DFT results

| compound | symmetry | case | theory | result |
|---|---|---|---|---|
| yttrium scandium vanadium oxide (YScV$_{2}$O$_{8}$) | I$\bar{4}$m2, #119 | - | r²SCAN | highest phonon frequency ω$_{max}$ 981 cm-1; highest LO phonon frequency at Γ 976 cm-1; arithmetic mean of the phonon frequencies 393 cm-1; Debye temperature θ$_{D}$ from the average phonon frequency 753 K; widest gap in the phonon density of states 256 cm-1; vibrational zero-point energy 73.0 meV/atom |
| defect chalcopyrite CdAl2S4 | I-4 | at 600 K | r²SCAN | third- to second-order force ratio F$_{3}$/F$_{2}$ in percent at classical thermal displacements 25; percentage share of four-phonon interactions in the scattering of heat-conducting phonons 17; tunnelling contribution as a percentage of thermal conductivity 4 |